As measured, Ti2BaO5 (monoclinic, C2) has a density of 5.2 g/cm³ (single crystal).
Q: What does DFT (r2SCAN) give for Ti$_{2}$BaO$_{5}$ (C2/m, no. 12)?
A: The lattice parameter along the a axis is 16.97 angstrom, the lattice constant b is 3.892 angstrom, the length of lattice vector c is 9.514 angstrom, the crystallographic density D$_{x}$ is 5.096 g/cm3, the avg. NN distance r$_{NN}$ is 1.980 angstrom and the cell angle beta (conventional cell) is 103.1 degrees.

Q: What does hybrid DFT (HSE06) give for FeBi2F8 (C2/m) (+1.5% biaxial strain in the (001) plane, other dimensions held)?
A: The maximum site-projected spin moment is 3.606 μB, the strain energy per atom is 3.299 meV atom⁻¹ and the half-trace of the in-plane stress tensor (compression negative) is 2.293 GPa.

Q: What does DFT-PBEsol give for NbTlBa$_{2}$O$_{6}$ (R$\bar{3}$, no. 148) (uniaxial [0001] strain of +1.6%, laterally clamped) (remark: doubtful)?
A: The hole effective mass (harmonic mean over directions) is 0.784 m₀.

Q: What does DFT (r2SCAN) give for ScMo2AlIn3 (Fmm2)?
A: The lattice parameter along the a axis is 5.532 angstrom, the lattice constant b is 9.720 angstrom, the length of lattice vector c is 9.966 angstrom, the crystallographic density D$_{x}$ is 7.540 g/cm3 and the avg. NN distance r$_{NN}$ is 2.769 angstrom.

Q: What does DFT (r2SCAN) give for Hf3Zr3GeSi2 (P-62m) (+0.5% biaxial strain in the (11-20) plane) (remark: doubtful)?
A: The average DOS within approximately ±0.2 eV of the Fermi level is 0.495 states/eV per atom.

Q: What does WC give for CuNiRh$_{4}$ (P3m1, no. 156)?
A: The net magnetic moment μ is 0.26 μB per atom.

Q: What does hybrid DFT (HSE06) give for Be3CdHg3S7 (R3m) (-1% uniaxial strain along [0001])?
A: The calculated minimum direct band gap is 1.310 eV.

Task: estimate the DFT-PBEsol result for TiLi$_{2}$Ag$_{2}$S$_{4}$ (Cm, no. 8).
Answer: effective mass of electrons 1.17 m₀

Q: What does hybrid DFT (HSE06) give for LaNiO6Br (P312) (on the lattice of LaNiO6I)?
A: The calculated band gap E$_{g}$ is 2.88 eV.

Q: What does r2SCAN+D3(BJ) give for V$_{3}$TiS$_{2}$Se$_{4}$Te$_{2}$ (P3m1, no. 156)?
A: The average DOS within approximately ±0.4 eV of the Fermi level is 0.405 states/eV per atom, the spin polarisation in the vicinity of the Fermi level is 18.80 % and the maximum site-projected spin moment is 1.204 μB.

Task: estimate the GAM result for Pb2CdSn3S6 (C2/m) (-3% uniaxial strain along [100], other dimensions held).
Answer: calculated band gap E$_{g}$ 0.51 eV

Q: What does DFT-PBEsol give for AlCuIr$_{2}$ (P4/mmm, no. 123) (remark: without LO-TO splitting)?
A: The ω$_{max}$(Γ) is 325 cm-1.

Task: estimate the DFT (r2SCAN) result for Sc3Hf2ZrRu3Ir3 (Imm2) (-1.5% biaxial strain in the (010) plane).
Answer: average DOS within approximately ±0.4 eV of the Fermi level 0.277 states/eV per atom, strain energy per atom 8.195 meV atom⁻¹ and half-trace of the in-plane stress tensor (compression negative) -5.410 GPa

Q: What does WC give for AlLaGe (P$\bar{6}$m2, no. 187)?
A: The average DOS within approximately ±0.2 eV of the Fermi level is 0.194 states/eV per atom and the mean magnitude of the group velocity on the Fermi surface is 3.443 10⁵ m/s.

Q: What does GW (G0W0 from HSE06) give for CSe$_{2}$ (Cmce, no. 64) (external pressure of 4 GPa)?
A: The calculated band gap E$_{g}$ is 2.50 eV.

Q: What does MACE-MPA-0 (machine-learned potential) give for In$_{4}$CuNi$_{2}$ (R$\bar{3}$m, no. 166) (in the unit cell of Ni$_{2}$CuSn$_{4}$)?
A: The elastic stiffness coefficient c$_{44}$ is 33.14 GPa, the Poisson's ratio (Voigt–Reuss–Hill average) is 0.350, the polycrystalline longitudinal sound velocity is 3.640 km s⁻¹, the v$_{t}$ (polycrystal) is 1.751 km s⁻¹ and the elastic Debye temperature θ$_{D}$ is 218.2 K.

Q: What does DFT-PBEsol give for In2AlF6 (C2/m)?
A: The average DOS within approximately ±0.2 eV of the Fermi level is 0.059 states/eV per atom, the modulus of rigidity (Hill average) is 26.61 GPa, the Hill Young's modulus E$_{H}$ is 68.32 GPa, the Poisson's ratio (Voigt–Reuss–Hill average) is 0.284, the polycrystalline longitudinal sound velocity is 4.246 km s⁻¹ and the v$_{t}$ (polycrystal) is 2.333 km s⁻¹.

Q: What does HSE06+D3 give for C$_{14}$H$_{8}$S$_{2}$ (P2$_{1}$/c, no. 14)?
A: The minimum distance from S to its nearest neighbors is 1.712 angstrom and the maximum distance from S to its first-shell neighbors is 1.718 angstrom.

Task: estimate the PET-OMat-S (machine-learned potential) result for BeFe2Si (P4/mmm).
Answer: bulk elastic modulus 201 GPa

Task: estimate the BEEF-vdW result for Ag$_{2}$Y$_{3}$La (P4/mmm, no. 123).
Answer: ΔH$_{f}$ -0.19 eV/atom

Q: What does DFT (r2SCAN) give for Sc2HfNiCu2Al3 (Cm)?
A: The average DOS within approximately ±0.4 eV of the Fermi level is 0.456 states/eV per atom and the energy difference ΔE with respect to the Amm2 ordered configuration is -3.959 meV atom⁻¹.

Q: What does HSE12 give for Cu2ZnSiSe4 (Pmn21) (at 2 GPa)?
A: The optical absorption threshold at 10 per micron is 3.612 eV, the optical reflectivity at a wavelength of 589 nm is 22.24 %, the refractive index at a wavelength of 589 nm is 2.785, the Im(ñ) at 589 nm is 0.001, the refractive index at a wavelength of 193 nm is 2.663 and the Im(ñ) at 193 nm is 1.511.

Q: What does HSE03+SOC give for ZrPtS4 (P-1)?
A: The calculated band gap E$_{g}$ is 1.84 eV.

Task: estimate the r2SCAN+rVV10 result for Sn3Pb3Se2Te4 (Cm).
Answer: average volume per atom 31.3 A^3/atom